First-principles data

vdW-DF2 run on tetragonal Ta4FeP (P4/mcc), neutral P antisite on the Fe site (P_{Fe}), 24-site supercell finished: DOS near EF (about ±0.4 eV) = 0.759 states/eV per atom
rVV10 run on monoclinic TiCo2Se3 (P21/m) finished: magnetic moment = 0.35 μ_B/atom
DFT-PBEsol run on MgAuZn2 (I4/mmm) finished: enthalpy of formation = -0.26 eV atom⁻¹
DFT-PBEsol run on rhombohedral Ca2Ir3Si (R-3m), neutral Ir antisite on the Si site (Ir_{Si}), 24-site supercell finished: DOS near EF (about ±0.4 eV) = 0.664 states/eV per atom